First-principles data

Calculations on Ti3Ga (space group I4/mmm) (+3% biaxial strain in the (001) plane, other dimensions held) with WC yield a calculated E_g of 0.00 eV.
Calculations on ScCl3 (space group Pmmn) with DSH yield a calculated E_g of 6.16 eV.